aqueous conversion of [Co(C3H4N2)2(H2O)4]³⁺ (octahedral, singlet, ligand bound by 2 ring N, protonated at ring N ×2) to [Co(C3H4N2)2(H2O)4]³⁺ (octahedral, quintet, ligand bound by 2 ring N, protonated at ring N ×2), ligand, in any protonation state: imidazole by PBE0-D3(BJ)/SMD//B3LYP-D4 with no outer waters (remark: not checked against measurements) => standard Gibbs free energy change at 25 °C 15.0 kJ mol⁻¹
gaseous Mo(EtCp), name: (ethylcyclopentadienyl)molybdenum by ωB97M-V//ωB97X-D3(BJ) => adiabatic electron affinity (AEA) 0.96 eV